PBEsol gives rhombohedral Mg₃Zn₄O₇ (R3m) (ordered, space group R3m, 14% unlike pairs) (remark: doubtful: it includes the strain energy of another functional's geometry) an E − E(R3m order, 29% unlike pairs) of 0.689 meV/atom.
SevenNet-l3i5 (machine-learned potential) predicts that rhombohedral In₄Ga₃As₇ (R3m) (ordered, space group R3m, 43% unlike pairs) has an E − E(R3m order, 29% unlike pairs) of -1.021 meV/atom.
r2SCAN+rVV10 gives Ga3Al4As7 (R3m) (R3m order with 43% unlike pairs) (remark: doubtful: it includes the strain energy of another functional's geometry) an E − E(R3m order, 29% unlike pairs) of 0.793 meV/atom.
PBE gives rhombohedral Ge₇S₃Se₄ (R3m) (ordered, space group R3m, 14% unlike pairs) an E − E(R3m order, 29% unlike pairs) of 0.106 meV/atom.